Task: estimate the PET-OMat-S (machine-learned potential) result for Ba2VInAl2S8 in P-42m (on the lattice of Sr2VInAl2S8).
Answer: C$_{44}$ 9.02 GPa, ν$_{H}$ 0.343, v$_{L}$ (polycrystal) 4.258 km/s, transverse sound velocity v$_{t}$ of the polycrystalline aggregate 2.083 km/s and Debye temperature Θ$_{D}$ from the average sound velocity 237.1 K

Task: estimate the PET-OMat-S (machine-learned potential) result for FeIrPt6 in I4/mmm.
Answer: C$_{44}$ 91.04 GPa, ν$_{H}$ 0.292, v$_{L}$ (polycrystal) 3.773 km/s, transverse sound velocity v$_{t}$ of the polycrystalline aggregate 2.045 km/s and Debye temperature Θ$_{D}$ from the average sound velocity 275.0 K

Q: What does GFN1-xTB (tight binding) give for Al$_{2}$Ga$_{2}$NP$_{3}$ in P3m1?
A: The C$_{44}$ is 28.57 GPa, the ν$_{H}$ is 0.295, the theoretical Vickers hardness (H$_{v}$, empirical model) is 5.244 GPa, the v$_{L}$ (polycrystal) is 6.151 km/s, the transverse sound velocity v$_{t}$ of the polycrystalline aggregate is 3.315 km/s and the Debye temperature Θ$_{D}$ from the average sound velocity is 407.8 K.

Q: What does MACE-MPA-0 (machine-learned potential) give for Ga$_{2}$Hf$_{5}$C$_{3}$ in R-3m?
A: The C$_{44}$ is 97.27 GPa, the ν$_{H}$ is 0.227, the v$_{L}$ (polycrystal) is 4.859 km/s, the transverse sound velocity v$_{t}$ of the polycrystalline aggregate is 2.886 km/s and the Debye temperature Θ$_{D}$ from the average sound velocity is 380.7 K.